Calculated properties

r2SCAN predicts that an unsupported 1.19-nm-thick nanosheet with (101) faces, made of MoSi2 (No. 139) (12 atomic layers, both faces Si-terminated and cut 0.99 Å above the next Mo layer, with 7.4 H atoms/nm² adsorbed in an ordered layer on the top face, 300 K, current along [010], by projection on atomic spheres) has a ballistic conductance fraction on the H adatoms of 0.1 %, a fraction of the ballistic conductance carried by layer 1 from the top (Si) of 1.4 %, a fraction of the ballistic conductance carried by layer 2 from the top (Mo) of 14.0 %, a fraction of the ballistic conductance carried by layer 3 from the top (Si) of 0.4 %, a fraction of the ballistic conductance carried by layer 4 from the top (Si) of 0.7 % and a fraction of the ballistic conductance carried by layer 5 from the top (Mo) of 10.6 %.
r2SCAN gives an unsupported 0.62-nm-thick nanosheet with (110) faces, made of CoSi (No. 198) (12 atomic layers, both faces Si-terminated and cut 0.58 Å above the next Co/Si layer, with 3.7 N atoms/nm² adsorbed in an ordered layer on the top face, 300 K, current along [001], by projection on atomic spheres) (remark: magnetic here, unlike the bulk, perhaps spuriously; functionals differ widely on its moments; the adsorbed layer is unstable against desorbing as molecules) a ballistic conductance fraction on the N adatoms of 3.9 %, a fraction of the ballistic conductance carried by layer 1 from the top (Si) of 1.8 %, a relative contribution of atomic layer 2 from the top (cobalt and silicon) to the ballistic conductance of 12.1 %, a fraction of the ballistic conductance carried by layer 3 from the top (Co) of 8.5 %, a fraction of the ballistic conductance carried by layer 4 from the top (Co) of 11.3 % and a relative contribution of atomic layer 5 from the top (cobalt and silicon) to the ballistic conductance of 9.9 %.
r2SCAN predicts that a freestanding [0001]-oriented nanowire, 0.79 nm in diameter, of Ta2N (No. 164) (18 atoms per repeat, as Ta12N6, 300 K, current along the wire, by projection on atomic spheres) (remark: magnetic here, unlike the bulk, perhaps spuriously; very sensitive to the Fermi level) has a fraction of the ballistic conductance carried by undercoordinated atoms of 78.0 %.